Computed values

cubic Pt7Sn in No. 225
functional: PET-OMat-S (machine-learned potential)
volume: 16.1 Å³ per atom

tetragonal HfPt8 in No. 139
functional: DFT (r2SCAN)
density of states within about 0.2 eV of the Fermi level: 0.885 states/eV per atom

trigonal HfSnPtSe6 in No. 156
functional: HSE06+D3(BJ)
calculated smallest direct gap: 1.654 eV

HfZr2Ru4Ge4 in Immm
functional: BEEF-vdW
calculated band gap: 0.00 eV

rhombohedral Sr3RuS6 in No. 167
functional: AM05
remark: doubtful: it includes the strain energy of another functional's geometry
energy of formation: -1.21 eV per atom

orthorhombic RuPt2AgAl4 in No. 47
functional: mBEEF
remark: doubtful: it includes the strain energy of another functional's geometry
energy of formation: -0.86 eV per atom

monoclinic PoSe2 in No. 12
functional: r2SCAN+D3(BJ)
density: 6.932 g/cm³
mean distance to the nearest neighbour: 2.585 Å
lattice constant a: 8.010 Å
lattice constant b: 4.052 Å
lattice constant c: 5.423 Å
β of the conventional cell: 92.67 °

monoclinic V2Mo5 in No. 12
functional: DFT-PBEsol
lowest optical phonon at the zone centre (negative if imaginary): 141.9 cm⁻¹

hexagonal NbC in No. 194
functional: OFR2
calculated band gap: 0.00 eV
expt.: NbC (phase not stated): band gap = 0 eV (a metal, no gap)

triclinic Sr2Te3 in No. 2, cell parameters taken from Sr2Se3
functional: optB88-vdW
hole mass (harmonic mean over directions): 0.206 m_e

monoclinic Se2Te in No. 5
functional: TASK
remark: doubtful
hole mass (harmonic mean over directions): 0.258 m_e

trigonal InMnVF6 in No. 149
functional: PBEsol+SOC
largest spin moment on one atom: 4.527 μB
largest orbital moment on one atom, in size: 0.114 μB

tetragonal Ti2MnPd2CoAl2 in No. 115
functional: HISS
remark: doubtful
largest spin moment on one atom: 1.843 μB

tetragonal Ba2ZnF6 in No. 139, (110)-plane biaxial strain: -3%
functional: HLE16
calculated band gap: 7.60 eV

In5BN5As in Cm
functional: SevenNet-0 (machine-learned potential)
lowest optical phonon at the zone centre (negative if imaginary): 48.06 cm⁻¹

tetragonal Sr2NiO3I in No. 129
functional: rMGGAC
density of states within about 0.4 eV of the Fermi level: 0.416 states/eV per atom
spin polarisation near the Fermi level: 39.66 %
largest spin moment on one atom: 1.123 μB